Simulation summary

- WPt12Al3 intermetallic (No. 123): r2SCAN meta-GGA average partial charge on tungsten by Bader partitioning 1.44 e, average partial charge on platinum by Bader partitioning -0.65 e, average partial charge on aluminum by Bader partitioning 2.12 e
- La3SiN (No. 62): r²SCAN+rVV10 average partial charge on lanthanum by Bader partitioning 1.28 e, average partial charge on silicon by Bader partitioning -2.01 e, average partial charge on nitrogen by Bader partitioning -1.83 e
- LaRhIrO6 (P-31c): r2SCAN meta-GGA average partial charge on lanthanum by Bader partitioning 2.29 e, average partial charge on rhodium by Bader partitioning 1.57 e, average partial charge on iridium by Bader partitioning 2.12 e, average partial charge on oxygen by Bader partitioning -1.00 e
- Ca2HfS4 (Pbam): r2SCAN meta-GGA average partial charge on calcium by Bader partitioning 1.53 e, average partial charge on hafnium by Bader partitioning 2.30 e, average partial charge on sulfur by Bader partitioning -1.34 e